DFT results

| Crystal | Symmetry | System | Theory | Result |
|---|---|---|---|---|
| In$_4$AuAgCa$_6$ | I4/mmm | - | vdW-DF3-opt2 | N(E) within ~0.4 eV of E$_F$ 0.537 states/eV per atom |
| IrSi | Pnma | constrained to the NiSi lattice | DFT-r2SCAN | N(E) within ~0.4 eV of E$_F$ 0.436 states/eV per atom |
| Bi$_5$Ti$_2$S$_{12}$ | C2/m | - | BEEF-vdW | N(E) within ~0.4 eV of E$_F$ 0.464 states/eV per atom |
| PtW | P$\bar{1}$ | - | DFT-PBEsol | N(E) within ~0.4 eV of E$_F$ 0.569 states/eV per atom; G$_{VRH}$ 76.63 GPa; VRH-averaged elastic modulus E 212.5 GPa; Drude plasma energy ħω_p averaged over directions 5.843 eV; directionally averaged resistivity–mean free path product 9.015 10⁻¹⁶ Ω m²; Voigt-Reuss-Hill Poisson ratio ν$_{VRH}$ 0.386 |
| Fe$_6$BGe$_2$ | P$\bar{6}$2m | - | DFT-r2SCAN | N(E) within ~0.4 eV of E$_F$ 0.450 states/eV per atom; near-E$_F$ spin polarization -63.09 %; highest spin moment of any atom 2.557 μB |
| GePb$_3$C$_3$Sn | Cm | - | DFT-PBEsol | N(E) within ~0.4 eV of E$_F$ 0.105 states/eV per atom; maximum phonon frequency at Γ (simulation cell) 544.7 cm^-1 |
| Al$_3$Pt$_2$Ru | P4/mmm | - | DFT-PBEsol | N(E) within ~0.4 eV of E$_F$ 0.249 states/eV per atom; maximum phonon frequency at Γ (simulation cell) 410.5 cm^-1 |
| AuZn | R$\bar{3}$m | (4+4) SL | DFT-r2SCAN | N(E) within ~0.4 eV of E$_F$ 0.278 states/eV per atom |
| Sc2ZrIn | P4/mmm | - | DFT-PBEsol | N(E) within ~0.4 eV of E$_F$ 0.963 states/eV per atom |
| Ti$_4$S$_5$Te$_3$ | P3m1 | [11$\bar{2}$0] axis strained uniaxially by +2.4% | DFT (LDA) | N(E) within ~0.4 eV of E$_F$ 0.558 states/eV per atom; strain energy per atom 3.472 meV atom⁻¹; uniaxial normal stress (compression negative) 2.200 GPa |
| HgZnPd$_{10}$ | C2/m | - | DFT-r2SCAN | N(E) within ~0.4 eV of E$_F$ 1.121 states/eV per atom; maximum phonon frequency at Γ (simulation cell) 214.4 cm^-1; enthalpy of mixing ΔH$_{mix}$ from the C2/m end members Pd$_5$Zn and Pd$_5$Hg -0.021 meV atom⁻¹ |
| ZrTe$_2$ | Fd$\bar{3}$m | constrained to the TiTe$_2$ lattice | DFT-PBEsol | N(E) within ~0.4 eV of E$_F$ 0.359 states/eV per atom |